First-principles data

We ran r²SCAN on HSE06 geometries on a Co atom occupying a Mg lattice site in MgO (charge -1, spin 1, about Oh symmetry, nucleus: Co with 6 O at 2.21 Å, part of the defect and with the most spin) (remark: transition-metal guests' couplings missed their lab check; the orbital term is left out, and may be large; in a test radical the isotropic part was over 25% off the all-electron value) and found that its isotropic hyperfine coupling constant of ⁵⁹Co is -165 MHz and its anisotropic ⁵⁹Co hyperfine parameter b (A∥ = a + 2b) is 0.00 MHz.